When Hf8Ni (I4/mmm) is calculated with SOGGA (remark: doubtful: it includes the strain energy of another functional's geometry), the ΔH_f is 0.07 eV per atom.

When HfCuSi (Pnma) is calculated with DFT (PBEsol), the ΔH_f is -0.67 eV per atom.

When rhombohedral tripotassium hexafluoroaluminate (K3AlF6) (R-3) is calculated with PET-MAD-S 1.6+D3(BJ) (machine-learned potential), the ΔH_f is -3.49 eV per atom. As measured, K3AlF6 (tetragonal, I41/a) has a formation enthalpy of -3326.3 kJ/mol, or -3.4475 eV/atom (298 K).

When LuSc3In2F14 (Imm2) is calculated with DFT (r2SCAN), the ΔH_f is -3.79 eV per atom.

We ran TPSS on monoclinic IrTeBr (C2/m) (remark: doubtful: it includes the strain energy of another functional's geometry) and found that its ΔH_f is -0.20 eV per atom.

When Nb4N3 (Cmmm) is calculated with hybrid DFT (HSE06) (remark: doubtful: it includes the strain energy of another functional's geometry), the ΔH_f is -1.09 eV per atom.

When cubic CaFe7O12 (Im-3) is calculated with optPBE-vdW (remark: not the ground state), the ΔH_f is -1.60 eV per atom.

We ran DFT (PBEsol) on orthorhombic TiMoNiGa5 (Pmm2) and found that its ΔH_f is -0.31 eV per atom.

When ZrS5 (Cmcm) is calculated with DFT-LDA (remark: doubtful: it includes the strain energy of another functional's geometry), the ΔH_f is -0.88 eV per atom.

We ran r2SCAN+rVV10 on tetragonal CdSn2Zn3O6 (P4mm) and found that its ΔH_f is -1.19 eV per atom.

When orthorhombic Cd2SnGeAs4 (Ama2) is calculated with rMS-RPBEl (remark: doubtful: it includes the strain energy of another functional's geometry), the ΔH_f is -0.04 eV per atom.

We ran DFT (PBEsol) on monoclinic In8P3Sb5 (Cm) (Cm ordered phase, 29% dissimilar pairs) and found that its ΔH_f is -0.09 eV per atom.

We ran DFT-LDA on triclinic C16H22Br6F2N2Sn (P-1) and found that its ΔH_f is -0.40 eV per atom.

We ran r2SCAN+D3(BJ) on monoclinic AgH4C2N3Se2 (P21/c) and found that its ΔH_f is -0.07 eV per atom.

When tetragonal HfZrInAl (P4mm) is calculated with hybrid DFT (HSE06), the ΔH_f is -0.40 eV per atom.

When orthorhombic ScNi2Al5 (Immm) is calculated with MACE-MPA-0 (machine-learned potential), the ΔH_f is -0.48 eV per atom.

We ran hybrid DFT (HSE06) on In2Al5As4Sb3 (R3m) (remark: doubtful: it includes the strain energy of another functional's geometry) and found that its ΔH_f is -0.39 eV per atom.

When orthorhombic Fe14AlGe (Cmmm) is calculated with hybrid DFT (HSE06) (remark: doubtful), the ΔH_f is -0.07 eV per atom.

When inverse Heusler Ti2FeGa is calculated with RPA@PBEsol (remark: doubtful: it includes the strain energy of another functional's geometry), the ΔH_f is -0.23 eV per atom.

When tetragonal Lu3Rh2Pt (P4/mmm) is calculated with DFT (r2SCAN), the ΔH_f is -1.14 eV per atom.

We ran SevenNet-0 (machine-learned potential) on trigonal InBNSb (P3m1) (remark: doubtful: it relaxed to a cell whose proportions differ from the given one's by over 8%) and found that its ΔH_f is 0.30 eV per atom.

When cubic UPdAu4 (F-43m) is calculated with mBEEF, the ΔH_f is -0.03 eV per atom.

We ran DFT (r2SCAN) on Sc3PtAu2 (P4/mmm) and found that its ΔH_f is -1.03 eV per atom.

When tetragonal WCu4 (I4/m) is calculated with hybrid DFT (HSE06) (remark: doubtful: it includes the strain energy of another functional's geometry), the ΔH_f is 0.52 eV per atom.

We ran MACE-MPA-0 (machine-learned potential) on tetragonal Ti2WMn3 (P4/mmm) and found that its ΔH_f is -0.27 eV per atom.

When rhombohedral RbBrF2 (R-3m) is calculated with AM05, the ΔH_f is -1.78 eV per atom.

We ran hybrid DFT (HSE06) on monoclinic Mn2Fe3Co2 (Cm) (remark: doubtful: it includes the strain energy of another functional's geometry) and found that its ΔH_f is 0.24 eV per atom.

When TaAlCo3Cu (R3m) is calculated with RPA@PBEsol (remark: doubtful: it includes the strain energy of another functional's geometry), the ΔH_f is -0.09 eV per atom.

We ran DFT (r2SCAN) on tetragonal HfWO4 (I41md) and found that its ΔH_f is -2.82 eV per atom.

We ran optB88-vdW on orthorhombic VIr2NbO8 (Cmm2) (remark: doubtful: it includes the strain energy of another functional's geometry) and found that its ΔH_f is -1.98 eV per atom.

When monoclinic TiMo3Ge8 (Pm) is calculated with MS-B86bl (remark: doubtful: it includes the strain energy of another functional's geometry), the ΔH_f is -0.25 eV per atom.

When orthorhombic Mo3CAs (Cmcm) is calculated with r2SCAN+SOC, the ΔH_f is -0.10 eV per atom.